First-principles data

According to HSE06-D3(BJ)//r2SCAN+rVV10, the reaction O-AlMeCl* + H → O-AlCl* + CH4 (ligand's removal by a hydrogen atom; following O-H* + AlMe2Cl → O-AlMeCl* + CH4; the grafted Al is bonded to one O and one OH of the surface) on α-cristobalite SiO2(101) with 4.9 single silanols per nm² (1.63 nm² cell) (remark: not checked against measurements) has a barrier height ΔE‡ referenced to the adsorbed reactant state of 0.97 eV, an E(TS) − E(separated reactants) of 0.94 eV, a back-reaction barrier from the surface-bound products of 1.95 eV and an overall E_a (max. rise from any state to a later state, incl. desorption) of 0.97 eV.